First-principles data

Sc₃PtCu₂ intermetallic (P-3m1, trigonal)
functional: DFT (r2SCAN)
per-atom electron population of the occupied Sc(3d) states: 1.9
centroid of the occupied Sc 3d PDOS (EF = 0): -2.27 eV
per-atom electron population of the occupied Pt(5d) states: 9.0
centroid of the occupied Pt 5d PDOS (EF = 0): -3.99 eV
per-atom electron population of the occupied Cu(3d) states: 9.7
centroid of the occupied Cu 3d PDOS (EF = 0): -3.28 eV